Task: estimate the HSE06 result for Mn on Hf's site in monoclinic HfO2 (space group P21/c) (net spin 4 μB at charge -1 and 5 μB at charge -2) (remark: other motions may carry the capture; the host also self-traps holes; such barriers missed their lab check, and real ones can be far lower).
Answer: Marcus capture barrier (hole capture at charge -2) 0.31 eV

Task: estimate the HSE06 result for the vacancy–O complex (V_{Si}–O_{i}) in silicon (Si) (net spin 1 μB at charge +1 and 0 μB at charge 0) (remark: a lower electronic state was found; other motions may carry the capture; one vibration describes it poorly; from an extrapolated curve; such barriers missed their lab check, and real ones can be far lower).
Answer: Marcus capture barrier (electron capture at charge +1) 0.15 eV